First-principles data

Calculations on the initial uptake of dicarbonyl(cyclopentadienyl)(ethyl)ruthenium after the inhibitor bis(dimethylamino)dimethylsilane (100 Pa; a layer with a one-molecule gap in each cell wherever it stays, which leaves SiOCH with none) on uncovered Ru(0001) compared with a SiOCH surrogate, methylated amorphous SiO2 carrying 2.8 Si-bound CH3 and 1.4 OH per nm² (precursor pressure of 10 Pa) with transition-state theory on r2SCAN+rVV10 (no better than guessing on published processes) (remark: this method missed its lab check on sticking probabilities; first steps on ideal surfaces, not a film's selectivity; one patch of a glass that a learned potential made; the slab may have a lower form; this approach missed its lab check on selectivity; uptake on Ru(0001) may be too high) yield a lg of the substrate-to-substrate uptake rate ratio, Ru(0001) divided by SiOCH, T = 150 °C of 15.0, a lg of the substrate-to-substrate uptake rate ratio, Ru(0001) divided by SiOCH, T = 250 °C of 12.3 and a lg of the substrate-to-substrate uptake rate ratio, Ru(0001) divided by SiOCH, T = 350 °C of 10.4.